DFT results

crystal; space group; case; functional; remark; result
Ca₃Cl₂GeO₄; Pnma; -; r2SCAN meta-GGA; -; "average on-site IFC (Ca) 113 N/m; average on-site IFC (Ge) 599 N/m; average on-site IFC (O) 219 N/m; average on-site IFC (Cl) 55 N/m"
AgBaS₄V; P2₁/m; -; r²SCAN with spin–orbit coupling; The undoped crystal's own electrons and holes change the coefficient by 10 μV/K or more up to 10¹⁸ per cm³ at 900 K, and the second set's often at heavier doping and lower temperature too. Those values hang on the gap, and on giving electrons and holes the same relaxation time. r2SCAN usually makes a gap too narrow. HSE06 gives these bands a gap of 1.83 eV; "ni(600 K) 5.1e+15 per cm³; ni(900 K) 4.5e+17 per cm³"
AsCuGa₂Te₂; I4̄m2; at 600 K; r²SCAN+rVV10; -; "lattice thermal conductivity 6.1 W/(m·K); lattice thermal conductivity without isotope scattering 6.2 W/(m·K); lattice thermal conductivity of a polycrystal with 100 nm grains 3.6 W/(m·K); thermal diffusivity due to phonons 3.8 mm²/s; isochoric heat capacity per unit volume 1.61 MJ/(m³ K); mode-heat-capacity-weighted average anharmonic linewidth as a percentage of frequency 2.0"
AsSr; P6̄m2; -; r²SCAN+rVV10 and r²SCAN; signs depend on the cell's orientation; piezoelectric polarisation per unit strain, e22 -0.18 C m⁻²
Ba₂H₁₀Mg₃; C2/m; n-type carriers; HSE06 with spin–orbit coupling; -; "maximum S²σ/τ at 300 K 5.3 ×10¹⁰ W/(m K² s); maximum S²σ/τ at 600 K 12 ×10¹⁰ W/(m K² s); maximum S²σ/τ at 900 K 18 ×10¹⁰ W/(m K² s)"
GaIrMgTi; F4̄3m; -; r2SCAN meta-GGA; signs depend on the cell's orientation; linear electro-optic coefficient r41 -0.73 pm/V
Cu₃PSSe₃; Cm; -; HSE06 with spin–orbit coupling; -; "intrinsic Seebeck coefficient at 600 K -36 μV K⁻¹; intrinsic Seebeck coefficient at 900 K -13 μV K⁻¹"
Cr₂O₈Ti; C2/c; -; r²SCAN and r²SCAN+rVV10; -; "ε∞ 3.97; ionic dielectric constant 8.06; refr. index 1.99; n_max − n_min 0.579; reflectance in the transparent region below the gap 0.110; high-frequency polarizability α∞ 17.9 Å³ per formula unit"